* Mg3HgS4 (space group Pmn21), (110) surface, ending in HgS over MgS: r²SCAN outer atoms move out from slab middle (S) 0.08 Å, outer atoms move out from slab middle (Hg) -0.44 Å
* Sc3AgN (space group I4/mcm), (101) surface, ending in half a plane of ScAg over Sc: r²SCAN outer atoms move out from slab middle (Sc) -0.30 Å, outer atoms move out from slab middle (Ag) -0.13 Å
* RhIr₃(112) surface (space group I4/mmm, #139), top layer RhIr₃, then RhIr₃: r²SCAN outer atoms move out from slab middle (Ir) -0.06 Å, outer atoms move out from slab middle (Rh) -0.03 Å
* rock-salt lead(II) telluride(100) surface (space group Fm3̄m, #225), top layer PbTe, then PbTe: r2SCAN+rVV10 outer atoms move out from slab middle (Pb) -0.21 Å, outer atoms move out from slab middle (Te) -0.01 Å
* alpha-quartz germania(101̄0) surface (space group P3₁21, #152), top layer Ge, then O: r²SCAN outer atoms move out from slab middle (Ge) -0.49 Å
* Ag₃AsSe₃(112̄0) surface (space group R3c, #161), top layer Ag, then AgSe: r²SCAN outer atoms move out from slab middle (Ag) -1.03 Å
* ZrRh(021) surface (space group Cmcm, #63), top layer ZrRh, then Zr: r²SCAN outer atoms move out from slab middle (Zr) -0.31 Å, outer atoms move out from slab middle (Rh) -0.18 Å
* SrCu₂O₃(001) surface (space group Cmmm, #65), top layer half a layer of Sr, then Cu₂O₃: r²SCAN outer atoms move out from slab middle (Sr) -0.26 Å